DFT results

| Formula | System | Method | Remark | Segregation energy from an interstitial site in bulk Rh (negative if bound) (most stable site) [eV] |
|---|---|---|---|---|
| B at the Σ9 (114)[1-10] symmetric tilt grain boundary in fcc Rh | one solute atom per 1.23 nm² | RPBE | the same calculation in r2SCAN missed its lab check | -0.53 |